When a polar Pca2_1 ZrO₂(001) slab between the (110) faces of two tungsten electrodes shorted together (8 cation planes thick, bcc W strained to fit the film, abrupt single-domain model, polarization counted from cubic fluorite, with 1/2 F added for each outermost cation at its top interface, polarized away from the top interface) is calculated with PBEsol with a finer k-mesh on r2SCAN+rVV10 geometries (remark: not checked against measurements; includes any change in the interface's reconstruction), the energy change from the stoichiometric interface (relative to F2 at 0 K, uncorrected) is -3.64 eV per F added.
When a polar Pca2_1 ZrO₂(001) slab between the (110) faces of two molybdenum electrodes shorted together (8 cation planes thick, bcc Mo strained to fit the film, abrupt single-domain model, polarization counted from cubic fluorite, with 1/2 F added for each outermost cation at its top interface, polarized away from the top interface) is calculated with RPBE on r2SCAN+rVV10 geometries (remark: not checked against measurements; includes any change in the interface's reconstruction), the energy change from the stoichiometric interface (relative to F2 at 0 K, uncorrected) is -3.37 eV per F added.